GGA-PBEsol run on W-site Si at the symmetric tilt grain boundary with (103) boundary plane and [010] tilt axis in C11b WSi2, interface area per antisite atom A = 1.00 nm² (remark: not checked against measurements) finished: E_seg at the most stable segregation site, relative to a substitutional site in bulk WSi2 (negative if bound) = -1.47 eV